DFT (r2SCAN) predicts that MgGaAlO4 (P4122) has a refractive index n$_⊥$ for polarisation normal to c of 1.799 and a refractive index for polarisation parallel to the c-axis of 1.798.
DFT (r2SCAN) predicts that aluminium monoxycarbide (Pna2$_1$, no. 33) has a refractive index for polarisation parallel to the a-axis of 2.204, a refractive index n$_b$ (E ∥ b) of 2.200 and a refractive index for polarisation parallel to the c-axis of 2.254. Measurements on Al2CO (hexagonal, P63mc) find a refractive index of 2.11 (at 589 nm, in the basal plane) and a refractive index of 2.16 (at 589 nm, along c).
DFT (r2SCAN) gives MoLaO$_4$Br (Pc, no. 7) a refractive index for polarisation parallel to the c-axis of 2.073, a refractive index for polarisation parallel to the a-axis of 2.098 and a refractive index n$_b$ (E ∥ b) of 2.109.
DFT (r2SCAN) predicts that AlAgSiO$_4$ (I$\bar{4}$, no. 82) has a refractive index n$_⊥$ for polarisation normal to c of 1.685 and a refractive index for polarisation parallel to the c-axis of 1.681.
r2SCAN and r2SCAN+rVV10 gives InBi$_3$S$_6$ (Cmc2$_1$, no. 36) a refractive index for polarisation parallel to the a-axis of 3.383, a refractive index n$_b$ (E ∥ b) of 3.294 and a refractive index for polarisation parallel to the c-axis of 3.363.
DFT (r2SCAN) gives SnNa$_4$Se$_4$ (P$\bar{4}$2$_1$c, no. 114) a refractive index n$_⊥$ for polarisation normal to c of 2.115 and a refractive index for polarisation parallel to the c-axis of 2.096.
DFT (r2SCAN) predicts that chalcopyrite Ga$_{0.5}$Al$_{0.5}$As has a refractive index n$_⊥$ for polarisation normal to c of 3.107 and a refractive index for polarisation parallel to the c-axis of 3.106.
DFT (r2SCAN) gives Ag$_2$BaSiSe$_3$S (Cm, no. 8) a RI for light linearly polarised in the direction θ = 86° (from z), φ = 180° (from x) of 2.380, a RI for light linearly polarised in the direction θ = 4° (from z), φ = 0° (from x) of 2.596 and a refractive index n$_b$ (E ∥ b) of 2.612.
DFT (r2SCAN) gives thallous nitrite (P3$_1$21, no. 152) a refractive index n$_⊥$ for polarisation normal to c of 2.016 and a refractive index for polarisation parallel to the c-axis of 2.047.
DFT (r2SCAN) predicts that defect chalcopyrite zinc indium telluride has a refractive index n$_⊥$ for polarisation normal to c of 2.966 and a refractive index for polarisation parallel to the c-axis of 2.934.
DFT (r2SCAN) predicts that Ga$_4$ZnAs$_4$S (R3m, no. 160) has a refractive index n$_⊥$ for polarisation normal to c of 3.206 and a refractive index for polarisation parallel to the c-axis of 3.111.
DFT (r2SCAN) predicts that Mg3Te2Se (Cc) has a RI for light linearly polarised in the direction θ = 59° (from z), φ = 0° (from x) of 2.186, a refractive index n$_b$ (E ∥ b) of 2.187 and a RI for light linearly polarised in the direction θ = 31° (from z), φ = 180° (from x) of 2.189.
r2SCAN and r2SCAN+rVV10 gives C$_8$H$_4$O$_4$Sn (C2, no. 5) a refractive index n$_b$ (E ∥ b) of 1.744, a RI for light linearly polarised in the direction θ = 17° (from z), φ = 180° (from x) of 1.763 and a RI for light linearly polarised in the direction θ = 73° (from z), φ = 0° (from x) of 1.980.
DFT (r2SCAN) gives strontium trisulfide (Aea2, no. 41) a refractive index for polarisation parallel to the a-axis of 2.202, a refractive index n$_b$ (E ∥ b) of 2.281 and a refractive index for polarisation parallel to the c-axis of 2.198.
DFT (r2SCAN) predicts that InScTe$_3$ (Cmc2$_1$, no. 36) has a refractive index for polarisation parallel to the a-axis of 3.184, a refractive index n$_b$ (E ∥ b) of 2.746 and a refractive index for polarisation parallel to the c-axis of 3.364.
r2SCAN and r2SCAN+U predicts that NiBaTeO$_6$ (P312, no. 149) has a refractive index n$_⊥$ for polarisation normal to c of 2.313 and a refractive index for polarisation parallel to the c-axis of 1.861.